Within DFT (PBE), neutral Vac_O (site 4 of 6) in CdO3Zn2 (P3m1) (36-atom cell) is found to have an average outward movement of the atoms coordinating the defect site of -0.132 angstrom and a largest displacement of a host atom of 0.479 angstrom.
Within DFT (PBEsol), neutral Vac_Sc (site 1 of 4) in AlInN6Sc4 (Cm) (36-atom cell) is found to have an average outward movement of the atoms coordinating the defect site of 0.117 angstrom and a largest displacement of a host atom of 0.162 angstrom.
Neutral Bi_Sb (site 1 of 3) in BiSb3Se2Te4 (P1) (30-atom cell) was studied in PBE+D3(BJ), where its average outward movement of the atoms coordinating the defect site equals 0.058 angstrom and its largest displacement of a host atom equals 0.100 angstrom.
Neutral Vac_As in AsCa2H (P4/mmm) (32-atom cell) was studied in DFT (PBEsol), where its average outward movement of the atoms coordinating the defect site equals 0.066 angstrom and its largest displacement of a host atom equals 0.077 angstrom.
Within r2SCAN meta-GGA, neutral Vac_O in NaSbO2 (sodium metaantimonite) (C2/c) (32-atom cell) is found to have an average outward movement of the atoms coordinating the defect site of -0.059 angstrom and a largest displacement of a host atom of 0.300 angstrom.
A neutral C-on-B antisite in LiB2C4 (Cmmm) (28-atom cell) was studied in DFT (PBE), where its average outward movement of the atoms coordinating the defect site equals -0.072 angstrom and its largest displacement of a host atom equals 0.073 angstrom.
A neutral As vacancy (site 1 of 2) in Ga5P2As3 (Cm) (30-atom cell) was studied in r2SCAN meta-GGA, where its average outward movement of the atoms coordinating the defect site equals -0.198 angstrom and its largest displacement of a host atom equals 0.531 angstrom.
Within r2SCAN meta-GGA, a neutral F vacancy (site 1 of 3) in MgZn3F8 (Immm) (36-atom cell) is found to have an average outward movement of the atoms coordinating the defect site of -0.073 angstrom and a largest displacement of a host atom of 0.187 angstrom.
A neutral Ni vacancy in pyrite-type NiS2 (Pa-3) (24-atom cell) was studied in DFT (PBEsol), where its average outward movement of the atoms coordinating the defect site equals 0.046 angstrom and its largest displacement of a host atom equals 0.055 angstrom.
Neutral Hf_Ti in HfO6Pb2Ti (Pmm2) (40-atom cell) was studied in DFT (PBEsol), where its average outward movement of the atoms coordinating the defect site equals 0.095 angstrom and its largest displacement of a host atom equals 0.136 angstrom.
Neutral Vac_Os in K2OsBr6 (potassium hexabromoosmate(IV)) (Fm-3m) (36-atom cell) was studied in DFT (PBEsol), where its average outward movement of the atoms coordinating the defect site equals 0.213 angstrom and its largest displacement of a host atom equals 0.427 angstrom.
Neutral S_Se (site 1 of 2) in SeS (selenium monosulfide) (C2) (24-atom cell) was studied in DFT (PBEsol), where its average outward movement of the atoms coordinating the defect site equals -0.059 angstrom and its largest displacement of a host atom equals 0.079 angstrom.
Within DFT (PBEsol), neutral Vac_Zr in C2TiZr (R-3m) (28-atom cell) is found to have an average outward movement of the atoms coordinating the defect site of 0.069 angstrom and a largest displacement of a host atom of 0.072 angstrom.
Neutral Vac_Si in FeB-type hafnium monosilicide (32-atom cell) was studied in DFT (PBE), where its average outward movement of the atoms coordinating the defect site equals -0.026 angstrom and its largest displacement of a host atom equals 0.110 angstrom.
Neutral Zr_Nb in Nb2Zr (Fd-3m) (24-atom cell) was studied in DFT (PBEsol), where its average outward movement of the atoms coordinating the defect site equals 0.060 angstrom and its largest displacement of a host atom equals 0.069 angstrom.
Neutral Vac_Al (site 4 of 8) in Al8TaTi3 (Imm2) (24-atom cell) was studied in DFT (PBEsol), where its average outward movement of the atoms coordinating the defect site equals -0.042 angstrom and its largest displacement of a host atom equals 0.094 angstrom.
Within DFT (PBE), neutral Vac_O (site 1 of 3) in GeO8Sn3 (Cmmm) (24-atom cell) is found to have an average outward movement of the atoms coordinating the defect site of -0.004 angstrom and a largest displacement of a host atom of 0.393 angstrom.
A neutral S-on-W antisite in TaWS4 (P-3m1) (36-atom cell) was studied in PBE+D3(BJ), where its average outward movement of the atoms coordinating the defect site equals 0.085 angstrom and its largest displacement of a host atom equals 0.153 angstrom.
Within DFT (PBEsol), neutral Se_Sn (site 4 of 4) in GeSeSn4Te4 (Cm) (30-atom cell) is found to have an average outward movement of the atoms coordinating the defect site of 0.007 angstrom and a largest displacement of a host atom of 0.220 angstrom.
Neutral Vac_S (next to 1 Cd and 3 Zn) in CdMgS4Zn2 (P3m1) (32-atom cell) was studied in DFT (PBE), where its average outward movement of the atoms coordinating the defect site equals -0.097 angstrom and its largest displacement of a host atom equals 0.857 angstrom.
Within DFT (PBEsol), neutral Ga_In in AlGa2InO6 (R3) (40-atom cell) is found to have an average outward movement of the atoms coordinating the defect site of -0.111 angstrom and a largest displacement of a host atom of 0.152 angstrom.
Within DFT (PBEsol), neutral Vac_Ba in AsBaPRh2 (I4mm) (25-atom cell) is found to have an average outward movement of the atoms coordinating the defect site of -0.026 angstrom and a largest displacement of a host atom of 0.187 angstrom.
Neutral Vac_Al (site 2 of 5) in Al5AsP4 (R3m) (70-atom cell) was studied in DFT (PBE), where its average outward movement of the atoms coordinating the defect site equals -0.205 angstrom and its largest displacement of a host atom equals 0.303 angstrom.
A neutral La vacancy in rhombohedral LaOF (R-3m) (24-atom cell) was studied in r2SCAN meta-GGA, where its average outward movement of the atoms coordinating the defect site equals 0.148 angstrom and its largest displacement of a host atom equals 0.252 angstrom.